[PBEsol] TaCoSi in F-43m: bulk modulus B0 = 219 GPa
[SevenNet-0+D3(BJ) (machine-learned potential)] ordered In₀.₅Ga₀.₅Se₀.₇₅Te₀.₂₅ in Cm: bulk modulus B0 = 27 GPa
[PBEsol] beta-gallium nitride: bulk modulus B0 = 188 GPa; vs observed: GaN (wurtzite, P63mc): bulk modulus = 187 GPa (high-pressure X-ray diffraction)
[HSEsol] MgYPt4 in F-43m: bulk modulus B0 = 189 GPa
[PET-OMAD-S (machine-learned potential)] In4PTe3 in Pm-3m: bulk modulus B0 = 53 GPa
[PBEsol] ZrNbN2 in Pmma: bulk modulus B0 = 298 GPa
[LDA] LaPtBiO6 in P312: bulk modulus B0 = 141 GPa
[PET-OMAD-S (machine-learned potential)] ordered AlAs₀.₅Sb₀.₅ in P4̄m2: bulk modulus B0 = 58 GPa